Simulation summary

[r²SCAN] BaSrHf2O6 [I-42m], (110) surface, ending in O over Hf2O2, from the bulk band edges: ionization potential = 5.89 eV
[r²SCAN] (010) CaPb2UO6 surface [P2_1/c], outermost layer O, subsurface O, from the bulk band edges: ionization potential = 5.87 eV
[r2SCAN+U] (110) Sr2CoSi2O7 surface [P-42_1m], outermost layer Sr, subsurface 2 O, from the bulk band edges: ionization potential = 4.23 eV
[HSE06] (101) diboron trisulfide surface [P2_1/c], outermost layer S (out of BS), subsurface B (out of BS), S, BS, B4S6, BS, S, BS, BS and S, from the bulk band edges: ionization potential = 6.88 eV
[r²SCAN] (010) ordered In0.25Ga0.75N surface [Cm], outermost layer InGa3N4, subsurface InGa3N4, from the bulk band edges: ionization potential = 5.57 eV
[HSE06] C6H12CaMnO12 [C2/c], (10-1) surface, ending in H (out of 3 H) over 2 H (out of 3 H) and C, from the bulk band edges: ionization potential = 6.06 eV
[r²SCAN] (011) Ba3SrMo4O16 surface [P1], outermost layer 2 O, subsurface 2 O and Ba2Mo2, from the bulk band edges: ionization potential = 7.16 eV
[r²SCAN] (001) cristobalite-type germanium oxide surface [P4_12_12], outermost layer O, subsurface Ge, from the bulk band edges: ionization potential = 9.80 eV